{"formula": "crystalline TaW on a hafnium silicate substrate", "xc": "r2SCAN with HSE06 band edges", "remark": "a learned potential made the glass; doubtful", "p-SBH [eV]": 4.201}
{"formula": "amorphous Be0.6Ti0.4O1.4 on 4H-SiC", "xc": "dielectric-dependent PBE0", "remark": "a learned potential made the glass", "calculated energy gap of the insulator [eV]": 5.262}